crystal & symmetry & case & functional & remark & result \\
\hline
hexagonal LiMg4Os2H13 & P63/mmc & Zn substitutional on Li (Zn_{Li}) & DD-RSH-CAM & - & E(+/−) - E_VBM 4.33 eV; E_CBM - E(+/−) 1.48 eV \\
monoclinic NaErO2 & C2/c & Cr substitutional on Er (Cr_{Er}), Wyckoff 4e, x = 0, y = 0.31, z = 0.25 & DD-RSH-CAM & 4f levels left out & E(−/2−) - E_VBM 7.45 eV; E_CBM - E(−/2−) 0.10 eV \\
Ba2MgBiSb & Cmc21 & Cr on Mg's site & DFT-HSE06 & - & E(+/0) - E_VBM 0.01 eV; E_CBM - E(+/0) 1.19 eV; E(0/−) - E_VBM 0.45 eV; E_CBM - E(0/−) 0.74 eV \\
tetragonal ordered Mg0.4Cd0.6Se & I-4m2 & N substitutional on Se (N_{Se}), crystallographic site 4f, (x, y, z) = (0, 0.5, 0.65) & r²SCAN+rVV10 with HSE06 band edges & further charges may be stable & E(0/−) - E_VBM 0.44 eV; E_CBM - E(0/−) 1.82 eV \\
tetragonal BeAl2SiN4 & I-42m & Mn substitutional on Al (Mn_{Al}) & DFT-HSE06 & - & E(2+/+) - E_VBM 0.95 eV; E_CBM - E(2+/+) 3.74 eV; E(+/0) - E_VBM 1.65 eV; E_CBM - E(+/0) 3.04 eV; E(0/−) - E_VBM 2.53 eV; E_CBM - E(0/−) 2.16 eV \\
monoclinic C12H12CaN2O8 & P21/c & vacancy on the C sublattice (V_{C}), Wyckoff 4e, x = 0.28, y = 0.58, z = 0.06 & DFT-HSE06 & - & E(+/0) - E_VBM 0.21 eV; E_CBM - E(+/0) 3.67 eV; E(0/−) - E_VBM 2.62 eV; E_CBM - E(0/−) 1.27 eV \\
orthorhombic Mg2SiO4 & Cmc21 & Al substitutional on Mg (Al_{Mg}), 4a site at (0, 0.36, 0.17) & DFT-HSE06 & - & E(+/−) - E_VBM 5.74 eV; E_CBM - E(+/−) 1.01 eV \\
monoclinic HfO2 & P21/c & Lu on Hf's site next to Nb on Hf's site & DFT-HSE06 & - & E(+/0) - E_VBM 0.28 eV; E_CBM - E(+/0) 5.41 eV; E(0/−) - E_VBM 4.02 eV; E_CBM - E(0/−) 1.67 eV; E(−/2−) - E_VBM 4.76 eV; E_CBM - E(−/2−) 0.93 eV \\
tetragonal KLi2AsSe4 & I-42m & vacancy on the Se sublattice (V_{Se}) & DD-RSH-CAM & further charges may be stable & E(2+/+) - E_VBM 0.37 eV; E_CBM - E(2+/+) 2.14 eV; E(+/0) - E_VBM 0.88 eV; E_CBM - E(+/0) 1.63 eV \\
tetragonal MgGeN2 & I-42d & vacancy on the Mg sublattice (V_{Mg}) & DFT-HSE06 & further charges may be stable & E(−/2−) - E_VBM 1.88 eV; E_CBM - E(−/2−) 2.08 eV \\
diamond cubic Si & Fd-3m & Sb–Sb defect pair (Sb_{Si}–Sb_{Si}) & DFT-r2SCAN & - & E(2+/+) - E_VBM 0.56 eV \\
tetragonal YCuOSe & P4/nmm & Mg substitutional on Y (Mg_{Y}) & r²SCAN with HSE06 band edges & - & E(0/−) - E_VBM 0.04 eV; E_CBM - E(0/−) 2.39 eV \\
orthorhombic Ga5As3Se3 & Pmm2 & Cr substitutional on Ga (Cr_{Ga}), 2g site at (0, 0.34, 0.01) & DFT-HSE06 & - & E(0/−) - E_VBM 0.75 eV; E_CBM - E(0/−) 0.72 eV \\
orthorhombic LiMg2InSe4 & Pmn21 & Sn substitutional on In (Sn_{In}) & r²SCAN+rVV10 with HSE06 band edges & - & E(+/0) - E_VBM 2.06 eV; E_CBM - E(+/0) 1.05 eV; E(0/−) - E_VBM 2.45 eV; E_CBM - E(0/−) 0.66 eV \\
K2Ge(IO3)6 & R-3 & N on O's site, site 18f at 0.08 0.16 0.1 & DFT-HSE06 & - & E(3+/2+) - E_VBM 1.08 eV; E_CBM - E(3+/2+) 3.45 eV \\
alpha-quartz GeO2 & - & vacancy on the O sublattice (V_{O}) & PBE0 & at or just beyond a band edge in HSE06 & E(0/−) - E_VBM 6.16 eV; E_CBM - E(0/−) 0.05 eV \\